Computed values

Task: estimate the r²SCAN+rVV10 result for a Pd<sub>i</sub> center in tungstenite (WS<sub>2</sub>) in No. 194.
Answer: nearest-neighbor Pd-S distance (charge state 0) 2.20 angstrom

Task: estimate the ωB97M-V//ωB97X-D3(BJ) result for the gas-phase dissociative electron attachment e⁻ + Mo(MeCp)(CO)2 → Mo(CO)2⁻ + MeCp (remark: not checked against measurements).
Answer: thermochemical threshold at 0 K 3.36 eV

Task: estimate the r²SCAN+rVV10//rev-vdW-DF2 result for the loss of one H atom from adsorbed CH<sub>3</sub>CHC to the Co/Si-terminated CoSi(100) surface, leaving CH<sub>2</sub>CHC* and H* (remark: the same calculation in rev-vdW-DF2 missed its lab check; the slab's lower magnetic state isn't used).
Answer: activation energy (E<sub>a</sub>) relative to the adsorbed reactant state 0.52 eV

Q: What does LAK on r²SCAN geometries give for an In atom (neighbours O at 2.07, 2.09, 2.15, 2.25, 2.40 and 2.47 Å; nearest metal Zn at 3.03 Å; 4.48 Å from the defect) at an O vacancy (charge +1; the missing O was bonded to 3 In and 1 Zn; nearest metals In at 1.4 Å, In at 2.5 Å, In at 2.6 Å, Zn at 2.6 Å and Zn at 3.6 Å) in a-In–Ga–Zn–O with cation ratio In:Ga:Zn = 2:1:1 (remark: a learned potential made the glass; it may ionize in a larger cell; this form is never the stable one in HSE06)?
A: The s contribution to the local spin moment in the PAW sphere is 0.006 electrons, the l = 1 projected spin population in the atom's PAW augmentation sphere is 0.003 electrons and the d contribution to the atomic spin moment inside the PAW sphere is 0.001 electrons.

Q: What does HSE06 (partly with r²SCAN force constants) + T-matrix and Boltzmann transport give for a P<sub>B</sub> center in B1 N1 in No. 216 (1 × 10²⁰ cm⁻³ defects in the +1 charge state, 1 unpaired electron each, excluding scattering by free carriers) (remark: the same calculation in r2SCAN missed its lab check on dopants that give free carriers; the defect's scattering is probably a little low; leaves out scattering by the defect's spin or reorientation)?
A: The average inverse phonon lifetime due to defects at 3 THz is 0.10 ns⁻¹, the average inverse phonon lifetime due to defects at 4 THz is 0.34 ns⁻¹, the average inverse phonon lifetime due to defects at 6 THz is 2.1 ns⁻¹, the average inverse phonon lifetime due to defects at 8 THz is 9.4 ns⁻¹, the average inverse phonon lifetime due to defects at 12 THz is 160 ns⁻¹ and the average inverse phonon lifetime due to defects at 16 THz is 120 ns⁻¹.

Q: What does r²SCAN ΔSCF on r²SCAN+rVV10 geometries give for an O atom (in C4H10AlO; bonded to C and Al) of reacted AlMe2(OiPr) (split into C4H10AlClO (with Cl from the slab, with no bond to the surface) and CH3 (on Si)) on Si(100)-(2×1):Cl with Cl–Si–Si–Cl dimers (surface coverage 0.85 nm⁻²) (remark: its lab check passed, but had no case like this; other products may be lower)?
A: The O 1s binding energy (referenced to the vacuum level of the adsorbate-free surface, calibrated to one measured line) is 536.24 eV.

Task: estimate the transition-state theory on HSE06-D3(BJ)//r²SCAN+rVV10 result for the reaction [C5H7O2]* + WF6 → F* + [C5H7O2]WF5 at a full inhibitor layer of acetylacetone (enol) (bound by Hacac + NH2* → C5H7O2* + NH3; 3.4 per nm²), less one molecule per cell, on a-Si<sub>3</sub>N<sub>4</sub> surface bearing 4.3 NH<sub>2</sub> groups and 4.3 NH groups per nm² (1.16 nm² supercell, gas pressure 10 Pa) (remark: not checked against measurements; from a constrained structure, not a true saddle; its edge-sharing tetrahedra may be unusually reactive; one patch of a glass that a learned potential made; the slab has a lower form; with estimated vibrations).
Answer: log10 k<sub>fwd</sub> (k<sub>fwd</sub> in s⁻¹, adsorbed reactant) at 400 °C -7.5

Q: What does rev-vdW-DF2 give for one Au atom on a free-standing trigonal-prismatic (1H) NbS<sub>2</sub> monolayer missing one S atom from its upper face (at the site where it settles coming from above)?
A: The q<sub>Bader</sub>(Au) is -0.36 e, the Hirshfeld spin population of Au, N↑ − N↓ is 0.00 μB, the spin moment of the whole cell (N↑ − N↓) is 0 μB and the closest Au–Nb distance is 2.77 angstrom.

Task: estimate the harmonic transition-state theory on r²SCAN+rVV10//rev-vdW-DF2 result for the Cl-transfer step from adsorbed SiHCl<sub>3</sub> to the Mo(110) surface, SiHCl<sub>3</sub>* → SiHCl<sub>2</sub>* + Cl* (remark: the same calculation in rev-vdW-DF2 missed its lab check on barriers; the path may rise further; it probably has a faster way to split; only an estimate, as no saddle converged; further bonds break past the saddle).
Answer: log10(k<sub>1</sub>/s⁻¹), forward step, T = 200 °C 10.4, log10(k<sub>1</sub>/s⁻¹), forward step, T = 300 °C 10.8, log10(k<sub>1</sub>/s⁻¹), forward step, T = 400 °C 11.0, log10 of the reverse rate constant in s⁻¹ at 300 °C, per site at unit coverages -15.3 and common logarithm of the reaction probability per molecule striking the surface from the gas at 300 °C -0.1

Task: estimate the HSE06 ΔSCF on r²SCAN geometries result for a Zn atom (neighbours O at 1.89, 1.98, 2.01 and 2.12 Å; nearest metal Zn at 2.80 Å) in amorphous GaZnO_x (Ga/Zn = 1/1) (sample 2, generated by quenching, no defect introduced) (remark: not checked against measurements; a learned potential made the glass).
Answer: ΔE<sub>B</sub>(Zn 2p) with respect to the pristine-film Zn average -0.10 eV

Q: What does HSE06 ΔSCF on r²SCAN geometries give for an O<sub>P</sub> center in cubic InP in No. 216 (charge +1, atom: P with 4 In at 2.56 to 2.59 Å, 4.1 Å from the defect) (remark: such values missed their lab check, which had only other elements; one k-point can split like atoms by about 0.3 eV)?
A: The P 2p core-level shift relative to the perfect crystal is 0.27 eV.

Q: What does r²SCAN+rVV10 give for a full inhibitor layer of thiophene (bound by thiophene → C4H3S* + ½ H2) on bare Cu(111) (1.48 nm² cell, 4.7 molecules per nm²) (remark: this method missed its lab check on layers' densities and losses; the full layer is unfavourable at 200 °C and 100 Pa)?
A: The average ΔE of reaction per molecule is -0.20 eV and the adsorption reaction energy of the weakest-bound molecule in the layer (negative = exothermic) is 0.01 eV.

Task: estimate the DFT-LDA result for perovskite-structured CaGeO<sub>3</sub> (equilibrium Pnma lattice, pseudocubic axes a, b, c from shortest to longest) (remark: not checked against measurements).
Answer: mean interoctahedral B–X–B bond angle 155.3 degrees and maximum deviation from 90° of the angles between lattice vectors 0.5 degrees

Task: estimate the r²SCAN result for a Ga atom (neighbours O at 1.86, 1.92, 1.93 and 2.07 Å; H at 1.62 Å; nearest metal Ga at 2.95 Å; 1.62 Å from the defect) at an O vacancy holding one H (charge +1; as H on metal; the missing O was bonded to 3 Ga; nearest metals Ga at 1.7 Å, Ga at 2.0 Å, Ga at 2.0 Å, Ga at 2.9 Å and Ga at 3.1 Å) in Ga<sub>2</sub>O<sub>3</sub> with an amorphous structure (remark: such values missed their lab check; a learned potential made the glass).
Answer: quadrupole interaction constant C_Q of the ⁷¹Ga nucleus -13.4 MHz and quadrupolar asymmetry parameter η<sub>Q</sub> 0.45

Q: What does PBEsol + a wind-force scattering model give for the hop of a single Mn impurity into an adjacent Rh vacancy in Rh in No. 225 (d = 2.69 Å, Δ(x, y, z) = (0, 0.5, 0.5) in fractional coordinates) (remark: the same calculation in r2SCAN missed its lab check; its sign is often wrong in transition metals)?
A: The electromigration wind-force coefficient K, Z*<sub>wind</sub> × ρ, with j parallel to the jump vector (negative = force in the direction of electron flow) is 25 μΩ cm.

Q: What does r²SCAN+rVV10 give for MoCl5 adsorbed on a full inhibitor layer of tris(dimethylamino)(methyl)silane (bound by SiMe(NMe2)3 + H* → SiC5H15N2* + C2H7N; 1.4 per nm²) on a-SiO<sub>2</sub> (4.1 OH/nm²) (simulation cell cross-section 1.45 nm²) (remark: one patch of a glass that a learned potential made; the adsorbed precursor is ionized, so this holds only at about one per cell; the slab has a lower form)?
A: The closest Cl···H contact, Cl of the molecule to H of the surface is 2.17 angstrom, the h(Mo) of the precursor above the uppermost heavy atom of the unperturbed layer is 0.2 angstrom and the q<sub>Bader</sub> of the adsorbed molecule is -0.49 e.